one H2 molecule on free-standing monolayer h-BN with a ten-atom hole (two fused rings) whose 8 rim atoms each carry one H, the relaxed defect's two sides differ, and one is called the upper by HSE06-D3(BJ) on r2SCAN+rVV10 geometries (remark: r2SCAN+rVV10 missed its lab check on the few such cases measured) => adsorption energy (in its physisorption well on the upper side, negative if bound) -0.063 eV
H-terminated GaN(0001)-(2×2) with N adatoms, reaction GaCl(g) → GaCl* (adsorption of a growth species), 1.05 nm² cell by r2SCAN+rVV10 (remark: not checked against measurements; a bond of the slab itself opens) => adsorption energy E_ads (negative if bound) -1.76 eV